Computed values

| crystal | symmetry | system | method | remark | result |
|---|---|---|---|---|---|
| monoclinic hafnium oxide | #14 | complex of tungsten on the hafnium site and silicon on the hafnium site (WHf–SiHf), M$_{tot}$ = 0 μ_B at q = +2, M$_{tot}$ = 1 μ_B at q = +1 | HSE06 + one-dimensional multiphonon theory | other routes probably dominate; such values missed their lab check badly, and real capture can be far faster | σ$_{n}$ (direct multiphonon, 300 K, q = +2) 2.9e-19 cm²; σ$_{n}$ (direct multiphonon, 150 K, q = +2) 1.2e-19 cm²; σ$_{n}$ (direct multiphonon, 450 K, q = +2) 1.3e-18 cm²; direct multiphonon electron capture coefficient at 300 K for the defect in charge state +2 2.7e-12 cm³/s; local Arrhenius activation energy of the electron-capture cross-section σ$_{n}$ at about 300 K, trap charge +2 before capture 0.08 eV |
| Pt(111) surface with a 1/4 ML (2×2) oxygen overlayer in fcc hollow sites | - | C atom (in C8H10O2Ru; bonded to 2 H, C and Ru; one of 2 alike) of the adsorbed product of the step Ru(dmbd)(CO)3 → Ru(dmbd)(CO)2* + CO* (dmbd = 2,3-dimethylbutadiene), θ = 0.94 nm⁻² | RPBE ΔSCF on r²SCAN+rVV10 geometries | its lab check passed, but had no case like this; the program warned about the relaxation's electronic state; the product may have lower forms | C 1s binding energy (referenced to the Fermi level, calibrated to one measured line) 283.83 eV |